DFT results

Compound  Symmetry  System  Theory  Remark  Result
Hf₃Zr₃CoSb₂ (hafnium zirconium cobalt antimonide)  P-62m  -  DFT (r2SCAN)  -  bulk modulus B_0 127 GPa
CdMn₂O₄ (cadmium manganese oxide)  Imma  -  MS1  -  maximum spin magnetic moment on a single atom 4.414 μB
Ba₃Sc₂Bi₄ intermetallic  C2/m  -1.5% equibiaxial strain in (100)  hybrid DFT (HSE06)  -  calculated bandgap energy 0.8 eV
FePd4Pt4  C2/m  -  DFT (r2SCAN)  -  near-Fermi-level density of states (DOS, window half-width ≈ 0.2 eV) 0.995 states/eV per atom; spin polarisation of the electronic states near the Fermi level -23.77 %; maximum spin magnetic moment on a single atom 3.577 μB
BeCdSnO₄ (beryllium cadmium tin oxide)  I-4  -  hybrid DFT (HSE06)  -  calculated bandgap energy 3.3 eV
TlLiHgTe₂ (thallium lithium mercury telluride)  I-4m2  -  AM05  -  single-crystal elastic constant C13 19.59 GPa; single-crystal elastic constant C33 53.50 GPa; single-crystal elastic constant C44 4.37 GPa; ν_H 0.363
Co₂Hf₃Ge₄ (cobalt hafnium germanide)  C2/m  -  DFT (PBEsol)  without LO-TO splitting  maximum zone-center phonon frequency (no LO-TO splitting) 319 cm^-1
ScCaRaSbO₆  F-43m  -  DFT (PBEsol)  doubtful  harmonic average of the effective mass of holes over crystal directions 1.206 m0
GaSb₃P₃As  Pm  -  SCAN+rVV10  -  volume 23 Å^3/atom
Al₅P₄Sb  R3m  +1.5% strain along the [0001] axis, no transverse cell relaxation  HSE03  -  calculated bandgap energy 0.4 eV
La₃Cu₂Ga₄ intermetallic  C2/m  -  DFT (r2SCAN)  -  E_form -0.6 eV atom⁻¹
NiCuSbS₃  P2₁2₁2₁  -  DFT (r2SCAN)  -  maximum distance from Cu to its first-shell neighbors 2.279 Å
RePt₂ intermetallic  I4₁/amd  -  DFT (PBEsol)  -  volume 15 Å^3/atom
InCrFBrCl  Pmm2  spins alternating (001) planes  DFT (r2SCAN)  -  volume 22 Å^3/atom
SnGe₃O₈  C2/m  +2% strain along the [100] axis, no transverse cell relaxation  DFT (PBEsol)  -  harmonic average of the effective mass of holes over crystal directions 1.413 m0; energy difference ΔE with respect to the unstrained lattice 2.845 meV/atom; tension-positive uniaxial stress 5.053 GPa
Cd₃Hg₂S₃Te₂  R3m  -  SCAN0  -  calculated bandgap energy 0.6 eV